Computed values

clean (2×2) adatom-reconstructed Si(111) surface, with rest atoms, after uptake of 3.9 H atoms/nm², removal of one surface atom as SiH(g), periodic surface cell, 1.53 nm² in area; HSE06//r²SCAN+rVV10 (remark: not checked against measurements; an upper bound); removal energy (at the easiest site found, with any ligands taken from the surface): 4.72 eV